Simulation summary

Q: What does r2SCAN with HSE06's shift give for melt-quenched amorphous GeSbTeSe (atomic ratio Ge:Sb:Te:Se = 8:29:10:53) (remark: a learned potential made the glass)?
A: The refractive index at 1550 nm is 3.216.

Q: What does r2SCAN with HSE06's shift give for melt-quenched amorphous GeAsS (atomic ratio Ge:As:S = 20:8:72) (remark: a learned potential made the glass)?
A: The refractive index at 1550 nm is 2.097.

Q: What does r2SCAN with HSE06's shift give for melt-quenched amorphous GeTeSe (atomic ratio Ge:Te:Se = 44:18:38) (remark: a learned potential made the glass)?
A: The refractive index at 1550 nm is 3.578.

Task: estimate the r2SCAN with HSE06's shift result for amorphous Ge10Te48Se42 (remark: a learned potential made the glass).
Answer: refractive index at 1550 nm 3.587

Task: estimate the r2SCAN with HSE06's shift result for melt-quenched amorphous GeSe9 (remark: a learned potential made the glass).
Answer: refractive index at 1550 nm 2.584

Q: What does r2SCAN with HSE06's shift give for melt-quenched amorphous GeAsTeSe (atomic ratio Ge:As:Te:Se = 21:21:28:30) (remark: a learned potential made the glass)?
A: The refractive index at 1550 nm is 3.241.

Task: estimate the r2SCAN with HSE06's shift result for melt-quenched amorphous GeSiTeSe (atomic ratio Ge:Si:Te:Se = 18:30:36:16) (remark: a learned potential made the glass).
Answer: refractive index at 1550 nm 3.186

Q: What does r2SCAN with HSE06's shift give for amorphous As37Se46Te17 (remark: a learned potential made the glass)?
A: The refractive index at 1550 nm is 3.087.